DFT results

monoclinic LaYSc2Ge2O10 (space group C2) by GGA-PBEsol (remark: doubtful: the cell and its end members may not have kept one structure) -> enthalpy of mixing ΔH_mix from the C2/c end members LaScGeO5 and YScGeO5 -0.049 meV per atom